DFT results

Q: What does PET-OMAD-S (machine-learned potential) give for Ti4MoN5 (C2/m) (-2% biaxial strain in the (001) plane)?
A: The total energy per atom referenced to zero strain is 11.32 meV atom⁻¹ and the average in-plane normal stress (+ tensile, − compressive) is -9.979 GPa.

Task: estimate the SevenNet-0 (machine-learned potential) result for La2NiIn5Ga5 (I-4m2) (+1.6% biaxial strain in the (001) plane, other dimensions held).
Answer: total energy per atom referenced to zero strain 3.692 meV atom⁻¹ and average in-plane normal stress (+ tensile, − compressive) 1.519 GPa

Q: What does DFT-PBEsol give for AuCuSn₂ (P3̄m1) (-3.6% [0001] uniaxial strain, lateral dimensions fixed) (remark: doubtful)?
A: The total energy per atom referenced to zero strain is 16.56 meV atom⁻¹.

Task: estimate the PET-OMAD-S (machine-learned potential) result for ordered Ta₀.₅Nb₂.₅CN₂ (C2/m) (+1.6% (010) biaxial strain).
Answer: total energy per atom referenced to zero strain 8.448 meV atom⁻¹ and average in-plane normal stress (+ tensile, − compressive) 7.603 GPa

Q: What does DFT-PBE give for ordered In₀.₇₅Ga₀.₂₅P (R3m) (uniaxial strain ∥ [0001]: +2%)?
A: The total energy per atom referenced to zero strain is 3.284 meV atom⁻¹ and the σ (uniaxial, tension positive) is 2.170 GPa.

Task: estimate the PET-OMAD-S (machine-learned potential) result for LiSbTe₂ (R3̄m) (-1% (0001) biaxial strain).
Answer: total energy per atom referenced to zero strain 1.204 meV atom⁻¹ and average in-plane normal stress (+ tensile, − compressive) -0.708 GPa

Task: estimate the MACE-MPA-0 (machine-learned potential) result for GaAlO₃ (R3m) (-1.6% (112̄0) biaxial strain).
Answer: total energy per atom referenced to zero strain 4.977 meV atom⁻¹ and average in-plane normal stress (+ tensile, − compressive) -5.086 GPa

Task: estimate the GFN1-xTB (tight binding) result for Al2PAs (Cm) (+1.6% biaxial strain in the (001) plane).
Answer: total energy per atom referenced to zero strain 4.661 meV atom⁻¹ and average in-plane normal stress (+ tensile, − compressive) 2.107 GPa

Task: estimate the DFT-PBE result for CoNiSi₂ (Pmc2₁) (+3% (010) biaxial strain) (remark: doubtful).
Answer: total energy per atom referenced to zero strain 19.47 meV atom⁻¹

Task: estimate the SevenNet-0 (machine-learned potential) result for ordered Sc₀.₆Al₀.₄N (R3̄m) (+1% (112̄0) biaxial strain).
Answer: total energy per atom referenced to zero strain 2.661 meV atom⁻¹ and average in-plane normal stress (+ tensile, − compressive) 4.120 GPa

Q: What does DFT-r2SCAN give for ordered In₀.₅Ga₀.₅As₀.₅Sb₀.₅ (Pmm2) ((010) plane strained biaxially by +1.5%, remaining dimensions unchanged)?
A: The total energy per atom referenced to zero strain is 4.901 meV atom⁻¹ and the average in-plane normal stress (+ tensile, − compressive) is 1.832 GPa.

Task: estimate the MACE-MPA-0 (machine-learned potential) result for a two-dimensional (2D) nanosheet of VZrSe₄ (isotropic in-plane strain of +1.2%).
Answer: total energy per atom referenced to zero strain 2.132 meV atom⁻¹ and avg. in-plane σ_2D (tension > 0) 0.731 N/m

Q: What does SevenNet-0 (machine-learned potential) give for cubic perovskite barium ruthenium trioxide (uniaxial strain ∥ [111]: +2%)?
A: The total energy per atom referenced to zero strain is 2.861 meV atom⁻¹ and the σ (uniaxial, tension positive) is 3.342 GPa.

Task: estimate the PET-OMat-S (machine-learned potential) result for ScCu₂AlO₄ (C2/m) (+4.5% shear deformation between [010] and [100]).
Answer: total energy per atom referenced to zero strain 2.075 meV atom⁻¹ and shear stress σ_s 1.378 GPa

Q: What does DFT-PBEsol give for Cs4NaLiSb2Cl12 (I4/mmm) (-2% uniaxial strain along [001])?
A: The total energy per atom referenced to zero strain is 2.125 meV atom⁻¹ and the σ (uniaxial, tension positive) is -1.164 GPa.

Task: estimate the PET-OMat-S (machine-learned potential) result for RuCo₂NiSi₈ (C2/m) (-1% (100) biaxial strain).
Answer: total energy per atom referenced to zero strain 1.188 meV atom⁻¹ and average in-plane normal stress (+ tensile, − compressive) -1.241 GPa

Q: What does r2SCAN+rVV10 give for boron nitride (BN) (P6̄m2) (-0.8% (0001) biaxial strain)?
A: The total energy per atom referenced to zero strain is 4.262 meV atom⁻¹ and the average in-plane normal stress (+ tensile, − compressive) is -9.504 GPa.

Q: What does SevenNet-0+D3(BJ) (machine-learned potential) give for MgSiNSb (P3m1) (+2% uniaxial strain along [0001], other dimensions held) (remark: doubtful: it relaxed to a cell whose proportions differ from the given one's by over 8%)?
A: The total energy per atom referenced to zero strain is 2.974 meV atom⁻¹ and the σ (uniaxial, tension positive) is 2.458 GPa.

Q: What does vdW-DF-cx give for nickel digermanide (NiGe₂) (Cmce) (-2% (001) biaxial strain) (remark: doubtful)?
A: The total energy per atom referenced to zero strain is 9.793 meV atom⁻¹.

Task: estimate the PET-MAD-S 1.6 (machine-learned potential) result for delafossite AgTaN₂ ((112̄0) plane strained biaxially by +1%, remaining dimensions unchanged).
Answer: total energy per atom referenced to zero strain 3.838 meV atom⁻¹ and average in-plane normal stress (+ tensile, − compressive) 4.458 GPa

Task: estimate the MACE-MPA-0 (machine-learned potential) result for MoMn5Ir2 (Amm2) (-0.8% biaxial strain in the (010) plane).
Answer: total energy per atom referenced to zero strain 1.335 meV atom⁻¹ and average in-plane normal stress (+ tensile, − compressive) -2.177 GPa

Q: What does SevenNet-0 (machine-learned potential) give for tetragonal magnesium difluoride (uniaxial strain ∥ [100]: -3%)?
A: The total energy per atom referenced to zero strain is 2.567 meV atom⁻¹ and the σ (uniaxial, tension positive) is -2.397 GPa.

Q: What does CHGNet 0.3.0 (machine-learned potential) give for HfTiTaN₃ (P3̄m1) (+1.5% (0001) biaxial strain)?
A: The total energy per atom referenced to zero strain is 2.664 meV atom⁻¹ and the average in-plane normal stress (+ tensile, − compressive) is 2.720 GPa.

Task: estimate the DFT-PBE result for a two-dimensional (2D) nanosheet of Bi₃AsSe₆ (uniaxial Δa/a_0 = +4.8% at fixed transverse dimensions, with a the shortest lattice vector).
Answer: total energy per atom referenced to zero strain 12.56 meV atom⁻¹ and uniaxial stress (tension positive) 2.891 N/m